Computed values

YAgHfS4 (Imma), (001) surface, ending in Ag over 2 S, from the bulk band edges; HSE06; electron affinity χ: 4.15 eV
orthorhombic Hg₂BeTe₃ (Cmc2₁), Te-site vacancy (V_Te), site 8b at 0.15 0.19 0.39; r2SCAN+rVV10 with HSE06 band edges; (0/2+) level relative to the valence band maximum: 0.10 eV; (0/2+) level's depth below the conduction band minimum: 1.12 eV; (2-/0) level relative to the valence band maximum: 0.87 eV; (2-/0) level's depth below the conduction band minimum: 0.35 eV
ScFe6Ge4 (R-3m), (10-11) surface, ending in half a plane of Sc over FeGe; r²SCAN; E_surf: 1.51 J/m^2
monoclinic silver plumbite (C2/c), (312̄) surface, top layer half a plane of Ag, then O; r²SCAN; out-of-plane displacement of outer silver atoms (positive away from the slab centre): -0.64 Å
chalcopyrite magnesium germanium arsenide, (001) surface, top layer half a plane of As, then MgGe; r²SCAN; E_surf: 0.81 J/m^2
zinc-blende indium phosphide, interstitial S (Sᵢ) diffusion, net charge 0; RPA+ on HSE06's orbitals; migration energy Em for 3D transport: 0.98 eV
monoclinic silicon disulfide (P2₁/c), Si antisite on the S site (Si_S), site 4e at 0.23 0.61 0.51; r2SCAN+rVV10 with HSE06 band edges (remark: further charges may be stable); emission linewidth at room temperature for electron capture by the +1 charge state: 0.45 eV
orthorhombic Ca₃Au₂Bi₂ (Cmmm), (111) surface, top layer Au, then Ca; r2SCAN+rVV10; out-of-plane displacement of outer gold atoms (positive away from the slab centre): -0.24 Å
rhombohedral La₇Mo₇O₃₀ (R3̄); r2SCAN+U; calculated Eg^dir: 1.12 eV
BaCaPtAl (R3m); r2SCAN+rVV10; magnetization: 0.065 T; electron spin polarisation at εF: 4 %
trigonal Ag₂GaAlO₄ (P3̄m1), (101̄0) surface, top layer AgO₂, then GaAl, from the bulk band edges; HSE06; IP: 6.43 eV
arsenopyrite-type RuSbTe (P21/c); r2SCAN with HSE06 band edges; p-type doping limit above the VBM: 0.29 eV; n-type Fermi-level limit below the conduction band edge: 0.28 eV
monoclinic Sc₂GeO₅ (C2/c), (101̄) surface, top layer O, then ScO; r²SCAN; energy of occupied surface states above the valence band maximum: 0.35 eV; mean of the two principal surface stresses (tension positive): 1.0 N/m
stannite copper manganese tin selenide (I4̄2m), (103) surface, top layer Cu, then Se and Sn and, on the other side, top layer Se, then Mn; r²SCAN; mean surface excess energy per unit area: 0.49 J/m^2; average tensile surface stress (τ11 + τ22)/2: 0.4 N/m
zinc-blende CdTe (F-43m), In on Cd's site next to P on Te's site; HSE06; total magnetization for charge state q = 0: 0 μB
monoclinic IrSbP (P2₁/c), (010) surface, top layer P, then Sb, from the bulk band edges; HSE06; electron affinity χ: 4.18 eV
rhombohedral RbTmO₂ (R3̄m), vanadium incorporated on the Tm sublattice; r2SCAN with HSE06 band edges; free-to-bound emission linewidth at room temperature (hole capture in charge state 0): 0.64 eV
tetragonal MgBeTe₂ (I4̄2d), (101) surface, top layer half a plane of Te, then Be; r2SCAN+rVV10; energy of occupied surface states above the valence band maximum: 1.10 eV; mean of the two principal surface stresses (tension positive): 0.1 N/m
orthorhombic Rb₂AgCl₃ (Pnma), (101) surface, top layer Rb, then Cl, Cl and Cl, from the bulk band edges; HSE06; electron affinity χ: 1.05 eV
Mn₀.₂₅Sc₀.₇₅CoSi (Pnma), random mixed crystal; r²SCAN; E_f: -0.68 eV atom⁻¹
trigonal neodymium oxyselenide (P3̄m1), neutral O-site vacancy (V_O), O-rich; r²SCAN; defect formation enthalpy ΔHf: 6.42 eV
wurtzite beryllium oxide (P6₃mc), defect pair of an O-site vacancy and a H interstitial (V_O–Hᵢ); HSE06 (remark: the atom fills the vacancy); metastable (0/+) level relative to the valence band maximum: 7.39 eV; metastable (0/+) level's depth below the conduction band minimum: 2.18 eV
rhombohedral strontium arsenate (R3̄m), (0001) surface, top layer Sr, then 3 O, from the bulk band edges; HSE06; IP: 5.71 eV
tetragonal YRu₂Ge₂ (I4/mmm), (103) surface, top layer Ru, then Ge; r²SCAN; E_surf: 1.53 J/m^2
monoclinic CaMgBr₄ (C2/m); r2SCAN+rVV10; exfoliation energy: 10.7 meV Å⁻²; layer exfoliation energy (ΔE_exf): 50 meV per atom; ionisation energy I of the free-standing layer: 7.82 eV; monolayer EA: 2.53 eV; monolayer thickness excluding van der Waals radii: 3.12 Å
orthorhombic Sr₃Au₄Si₄ (Immm), (010) surface, top layer Sr₃Au₄Si₄, then Sr₃Au₄Si₄; r²SCAN; E_surf: 0.98 J/m^2
BaCrP2O7 (P-1); r2SCAN+U; magnetic moment: 0.00 μB/atom
zinc-blende GaAs (F-43m), Li on Ga's site, in the growth that favours it most; r2SCAN with HSE06 band edges (remark: further charges may be stable); E_form (EF at midgap): 0.99 eV
tetragonal CdZn₄Se₅ (I4̄m2), (001) surface, top layer half a plane of Zn, then Se, Zn, Se, Zn, Se and Cd and, on the other side, top layer half a plane of Zn, then Se, Zn, Se and Cd; r²SCAN; mean surface excess energy per unit area: 0.58 J/m^2; average tensile surface stress (τ11 + τ22)/2: -0.2 N/m
β-Si3N4 (P63/m), C on N's site next to O on N's site; HSE06 (remark: C_N–O_N(-2) has rearranged away from the named sites; the host may rearrange around C_N–O_N(-2)); total magnetization for charge state q = -2: 0 μB
cubic Y₃Au₃Sb₄ (I4̄3d), Y-site vacancy (V_Y), in the growth that favours it most; r2SCAN with HSE06 band edges (remark: further charges may be stable); formation energy (charge 0, Fermi level at VBM): 1.72 eV; formation energy (charge -1, Fermi level at VBM): 1.86 eV; formation energy (charge -2, Fermi level at VBM): 2.63 eV; formation energy (charge -3, Fermi level at VBM): 2.93 eV
tetragonal Fe₆CoSi (P4/mmm), (001) surface, top layer FeSi, then 2 Fe; r²SCAN; work function φ: 3.94 eV